Calculated properties

With HSE06 on r2SCAN geometries, we obtain for a Ga atom (bonded to 5 O; to 4 O without the defect; 2.41 Å from the defect) at interstitial H (charge +1; as a hydroxyl; nearest metals Ga at 2.4 Å, In at 2.6 Å, Ga at 2.8 Å, Ga at 2.9 Å and Zn at 3.0 Å) in amorphous InGaZnO4 (remark: such values missed their lab check; a learned potential made the glass; includes a lasting rearrangement of the glass) a NQCC C_Q for Ga-71 of 23.2 MHz.